Crystal & Space group & Functional & Volume [Å³ per atom] \\
\hline
AlIn$_2$Pd$_5$ & Pbam & r2SCAN meta-GGA & 15.9 \\
AlKRb$_2$O$_3$ & C2/m & r2SCAN meta-GGA & 18.7 \\